Simulation summary

Calculations on Sn₂P₂Te₅ in P3̄m1, #164 with BEEF-vdW yield a theoretical smallest direct gap of 0.195 eV.